Simulation summary

Formula & Space group & Case & Method & Remark & Result \\
\hline
PdGa5 & I4/mcm & Si substituting for Ga (2-fold site), 1 in 20 & PET-MAD-S 1.6 (machine-learned potential) & - & substitution energy 0.66 eV \\
NbSiC₂ & P4̄m2, #115 & - & optB88-vdW & doubtful & density of states within about 0.4 eV of the Fermi level 0.583 states/eV per atom \\
InGaTe2 & P63mc & sheet, 2 layers & HSE06@PBE & - & computed band gap 1.42 eV \\
Hf4WC5 & R-3m & Ta substituting for Hf (site 1 of 2), 1 in 12 & SevenNet-0 (machine-learned potential) & - & substitution energy 0.58 eV \\